| Compound | Symmetry | System | Functional | Result |
|---|---|---|---|---|
| βII-MnLi2SiO4 | - | Fe_Mn center, site fraction 1/4 | DFT (r2SCAN) | unit cell dimension a 6.286 Å; lattice parameter b 5.326 Å; c-axis length 4.956 Å; doped-site bond distance d_avg, averaged over the 4 nearest neighbours 2.015 Å; ΔV/V (per-atom volumes) -0.550 % |
| Sn2ZrSe6 | P-3m1, No. 164 | P_Se center (site 3 of 3), site fraction 1/24 | r2SCAN+D3(BJ) | unit cell dimension a 3.801 Å; c-axis length 18.66 Å; doped-site bond distance d_avg, averaged over the 3 nearest neighbours 2.624 Å; ΔV/V (per-atom volumes) -0.648 % |
| Ta3TeI7 | P63mc, No. 186 | Se_I center (site 2 of 3), site fraction 1/28 | r2SCAN+D3(BJ) | unit cell dimension a 7.615 Å; c-axis length 13.98 Å; doped-site bond distance d_avg, averaged over the 2 nearest neighbours 2.474 Å; ΔV/V (per-atom volumes) -0.549 % |
| In7As6Sb | P1, No. 1 | Sn_As center (site 5 of 6), site fraction 1/12 | DFT (r2SCAN) | unit cell dimension a 4.349 Å; lattice parameter b 9.865 Å; c-axis length 10.77 Å; doped-site bond distance d_avg, averaged over the 4 nearest neighbours 2.768 Å; ΔV/V (per-atom volumes) 1.361 % |